Calculated properties

r2SCAN predicts that substitutional Au on the Ru site in amorphous Ru50Ti50 (arithmetic mean over sites) (remark: not checked against measurements; a learned potential made the glass; some hops differ from the host atom's; sites were chosen for an easy hop of the host's atom) has an Eb(solute–V_Ru), neighbouring pair, positive for attraction of 0.18 eV.